Mg4NiRh intermetallic (space group P4/mmm) was studied in r2SCAN meta-GGA, where its shortest Mg–Ni bond length equals 2.65 Å and its shortest Mg–Rh bond length equals 2.65 Å.
Within r2SCAN meta-GGA, Zr2Ag3Au2 intermetallic (space group Cmmm) is found to have a Fermi-level DOS projected onto Zr 4d orbitals (per eV per Zr atom) of 1.34, a Fermi-level DOS projected onto Ag 4d orbitals (per eV per Ag atom) of 0.070 and a Fermi-level DOS projected onto Au 5d orbitals (per eV per Au atom) of 0.089.
Within r2SCAN shifted to the HSE06 gap, the calcium aluminum oxide CaAl4O7 (space group Pmn21) is found to have an energy at which direct absorption first reaches 1 per micrometre of 5.98 eV, a calculated onset–gap separation (E_onset − E_gap) of 0.40 eV, an energy at which direct absorption first reaches 10 per micrometre of 6.92 eV, an α at 589 nm (direct transitions only) of 0.00 per μm and a maximum theoretical PV efficiency for a 0.5-micrometer-thick absorber (direct absorption only) of 0.0 %.
Within r2SCAN+rVV10, the osmium selenide OsSe2 (space group C2/m) is found to have a calculated spin-orbit-corrected direct band-gap energy of 0.77 eV.
Within r2SCAN shifted to the HSE06 gap, NaInSe2O8 (space group C2/m) is found to have a long-wavelength refractive index of 1.71, an ε_inf of 2.91, a refractive index at a wavelength of 589 nm of 1.73, a birefringence in the long-wavelength limit of 0.043, a double refraction for 589 nm light of 0.045 and an Abbe number of 45.
Within r2SCAN meta-GGA, LaY2Al intermetallic (space group P4/mmm) is found to have an average volume per atom of 29.4 Å^3/atom.
the titanium niobium carbide Ti3NbC (space group C2/m) was studied in r2SCAN meta-GGA, where its imaginary part of the interband dielectric function at 3 eV equals 16 and its imaginary part of the interband dielectric function at 5 eV equals 11.
Within r2SCAN meta-GGA, YCo2Ga3 (space group P6/mmm) is found to have an Y 4d PDOS per atom integrated over occupied states of 2.1, a DOS-weighted average of E − E_F over occupied Y 4d states of -2.44 eV, a Co 3d PDOS per atom integrated over occupied states of 7.9, a DOS-weighted average of E − E_F over occupied Co 3d states of -1.91 eV, a Ga 4s PDOS per atom integrated over occupied states of 1.0 and a DOS-weighted average of E − E_F over occupied Ga 4s states of -7.28 eV.
Within r2SCAN meta-GGA, Hf4VZn3 (space group P4/mmm) is found to have a formation energy from the elements of -0.20 eV per atom.
Within r2SCAN meta-GGA, Sr4AgSn3 intermetallic (space group Pmm2) is found to have a net spin moment μ_S from a spin-orbit calculation of 0.79 μB per formula unit.
SrMgPdZn intermetallic (space group R3m) was studied in r2SCAN meta-GGA, where its bare plasma frequency ω_pl equals 5.33 eV, its Fermi-surface rms average of v_F equals 7.21 ×10⁵ m/s, its ρλ equals 13.6 ×10⁻¹⁶ Ω m², its lowest plasma frequency ω_p equals 3.57 eV, its plasma frequency along the direction where it is highest equals 6.01 eV and its product of bulk resistivity and mean free path (ρ_0λ) along the optimal axis equals 11.2 ×10⁻¹⁶ Ω m².
Within r2SCAN meta-GGA, cubic CdRbF3 is found to have an energy separation between the two highest valence bands of 0.00 eV.
the strontium cerium platinum arsenide SrCePt2As2 (space group P-3m1) was studied in r2SCAN meta-GGA, where its shortest Pt–As bond length equals 2.49 Å, its shortest Ce–Pt bond length equals 3.15 Å and its shortest Sr–As bond length equals 3.29 Å.
Within r2SCAN meta-GGA, the calcium tungsten boride CaW2B6 (space group Immm) is found to have a L* value of 73, an a* value of 0.00, a b* (CIELAB color) of 5 and a chroma C* of 5.
Rh3Sn2 intermetallic (space group P-3m1) was studied in r2SCAN meta-GGA, where its absorption cross section per particle volume (C_abs/V) for a small sphere immersed in water, 400 to 700 nm equals 17 μm²/μm³ and its absorption cross section per particle volume (C_abs/V) for a small sphere immersed in water, 700 to 1350 nm equals 5.7 μm²/μm³.
Within r2SCAN meta-GGA, Cs3TlMo2O8 (space group P-3m1) is found to have a convex hull distance ΔE_hull of 3 meV atom⁻¹, a cohesive energy (E_coh) of 4.86 eV per atom, a volumetric mass density of 4.91 g/cm^3 and a ΔE_f with SOC of -2.121 eV per atom.
PbRbClF2 (space group Cmcm) was studied in r2SCAN shifted to the HSE06 gap, where its refractive index n_a at 589 nm equals 1.75, its refractive index along the b axis at 589 nm equals 1.75 and its refractive index n_c at 589 nm equals 1.77.
Within GW (G0W0 from r2SCAN), CaN2H4 (space group P21/c) is found to have a calculated band gap of 5.61 eV.
TaNb6Ru intermetallic (space group I4/mmm) was studied in r2SCAN meta-GGA, where its mean Ta Bader volume equals 17.6 Å³, its mean Nb Bader volume equals 16.7 Å³ and its mean Ru Bader volume equals 20.6 Å³.
Within r2SCAN meta-GGA, the sodium thallium palladium oxide Na2Tl2PdO6 (space group C2/m) is found to have a formation energy from the elements of -1.02 eV per atom.
Within r2SCAN meta-GGA, Li4SeS (space group P4/mmm) is found to have a formation energy from the elements of -1.46 eV per atom.
Ag6Au5Ga intermetallic (space group Immm) was studied in r2SCAN meta-GGA, where its formation energy from the elements equals -0.07 eV per atom.
Ca2HfPt4Ga3 intermetallic (space group P-4m2) was studied in r2SCAN meta-GGA, where its bare plasma frequency ω_pl equals 2.88 eV, its Fermi-surface rms average of v_F equals 3.39 ×10⁵ m/s, its ρλ equals 22.1 ×10⁻¹⁶ Ω m², its lowest plasma frequency ω_p equals 1.97 eV, its plasma frequency along the direction where it is highest equals 3.24 eV and its product of bulk resistivity and mean free path (ρ_0λ) along the optimal axis equals 17.0 ×10⁻¹⁶ Ω m².
Within r2SCAN meta-GGA, ScTaNi2Sn2 intermetallic (space group Pmn21) is found to have a mean Sc Bader volume of 11.3 Å³, a mean Ta Bader volume of 16.4 Å³, a mean Ni Bader volume of 16.9 Å³ and a mean Sn Bader volume of 23.8 Å³.